Computed values

When the Ge-O hydrolysis step in acidic wet etching of GeO2 (modeled by the Ge(OH)3-OGe(OH)3 cluster) with aqueous H3O⁺ (3 additional explicit water molecules, 1 M etchant, associative pathway, not the lowest path found) is calculated with ωB97M-V/C-PCM//B3LYP-D4 (remark: this method missed its lab check; probably too high, as the hydronium must stay beside the bond), the Gibbs free energy of activation ΔG‡ at 25 °C for the greatest climb from the reactants or any previously reached minimum is 66.8 kJ mol⁻¹.

We ran PBE0-D3(BJ)/SMD//B3LYP-D4 on hydrolysis of the Si–O bond in the SiO2 cluster model SiF3-OSiH3 by H2O in aqueous solution (associative pathway in pure water, 3 extra explicit H2O) (remark: this method missed its lab check) and found that its Gibbs free energy of activation ΔG‡ at 25 °C for the greatest climb from the reactants or any previously reached minimum is 31.8 kJ mol⁻¹ and its log10 of the reaction rate per bond in 1/s from the Eyring equation for pure water at 25 °C is 7.2.

We ran ωB97M-V/C-PCM//B3LYP-D4 on the aqueous cleavage of the Si-O bond of Si(OSiH3)2(OH)-OSiH3 (a cluster model of SiO2) by HF with acetic acid (3 further explicit waters, etchant at 1 mol/L, its parts already together, an alternative to the lowest path found, associative path) (remark: this method missed its lab check) and found that its Gibbs free energy of activation ΔG‡ at 25 °C for the greatest climb from the reactants or any previously reached minimum is 59.7 kJ mol⁻¹.

When Si–O bond cleavage in Si(OCH2CH3)3-OCH2CH3 via acid hydrolysis with H3O⁺ in water (3 added explicit waters, c(etchant) = 1 mol/L, along the associative path) is calculated with PBE0-D3(BJ)/SMD//B3LYP-D4 (remark: this method missed its lab check; probably too high, as the hydronium must stay beside the bond), the Gibbs free energy of activation ΔG‡ at 25 °C for the greatest climb from the reactants or any previously reached minimum is 86.0 kJ mol⁻¹ and the log10(k_Eyring/s⁻¹) per bond at 25 °C with 1 mol/L etchant is -2.3.

We ran r2SCAN-D4/SMD//B3LYP-D4 on Ge–H bond scission by OH⁻(aq) in the SiGe model cluster GeH2(SiH3)–H (explicit solvation by 3 extra waters, 1 molar etchant, direct channel, not via an adduct) (remark: this method missed its lab check; ωB97M-V's barriers for Ge and SiGe are far above those from measured etch rates) and found that its Gibbs free energy of activation ΔG‡ at 25 °C for the greatest climb from the reactants or any previously reached minimum is 119.2 kJ mol⁻¹ and its log10(k_Eyring/s⁻¹) per bond at 25 °C with 1 mol/L etchant is -8.1.

When the scission of the Si-N bond of Si(NH2)2(OH)-N(SiH3)2 (a Si3N4 model cluster) by HF2⁻ in aqueous solution (3 added explicit waters, c(etchant) = 1 mol/L, along the associative path) is calculated with LC-ωPBE-D3(BJ)/SMD//B3LYP-D4 (remark: this method missed its lab check; probably overstates the barrier, as another protonated group would leave first; ωB97M-V's Si-N barriers are far below those from measured etch rates), the Gibbs free energy of activation ΔG‡ at 25 °C for the greatest climb from the reactants or any previously reached minimum is 59.9 kJ mol⁻¹ and the log10(k_Eyring/s⁻¹) per bond at 25 °C with 1 mol/L etchant is 2.3.

When Si–O bond cleavage in Si(OH)F2-OSiH3 (SiO2 cluster model) by HO2⁻ in aqueous solution with the anion's O–O bond left intact (3 additional explicit water molecules, 1 M etchant, associative pathway, not the lowest path found) is calculated with DLPNO-CCSD(T)/CBS//B3LYP-D4 plus ωB97M-V/SMD solvation (remark: this method missed its lab check), the Gibbs free energy of activation ΔG‡ at 25 °C for the greatest climb from the reactants or any previously reached minimum is 85.8 kJ mol⁻¹.

We ran ωB97M-V/SMD//B3LYP-D4 on the scission of the Si-N bond of Si(NH2)3-NHSiH3 (a Si3N4 model cluster) by NH2O⁻ in aqueous solution (3 added explicit waters, c(etchant) = 1 mol/L, along the associative path) (remark: this method missed its lab check; ωB97M-V's Si-N barriers are far below those from measured etch rates) and found that its Gibbs free energy of activation ΔG‡ at 25 °C for the greatest climb from the reactants or any previously reached minimum is 60.0 kJ mol⁻¹, its log10(k_Eyring/s⁻¹) per bond at 25 °C with 1 mol/L etchant is 2.3 and its log10 of the dilute-limit bimolecular TST rate constant per bond in M⁻¹ s⁻¹ at 25 °C is 2.3.